DFT results

According to transition-state theory on r2SCAN+rVV10, the etch step (*O)3SiF + HF(g) + H2O(g) → (*O)2SiF2 + *OH + H2O(g) (HF breaking the Si-O back bond, with H2O as the proton's relay) on amorphous SiO2 with 4.1 OH per nm² (at a site where one Si atom starts bonded to F at 1.59, O at 1.60, O at 1.62, O at 1.63 Å, 1.45 nm² cell) (remark: this method missed its lab check on barriers; a higher saddle may lie on the way; one patch of a glass that a learned potential made; one site of one small amorphous model; the reference surface relaxed to a lower form; the surface is metastable, as it has a lower form) has a log10 of the rate constant of crossing the barrier in s⁻¹ (from the adsorbed state, 25 °C) of 1.4, a log10 of the rate constant of crossing the barrier in s⁻¹ (from the adsorbed state, 250 °C) of 5.7 and a log10 of the rate constant of crossing the barrier in s⁻¹ (from the adsorbed state, 600 °C) of 7.9.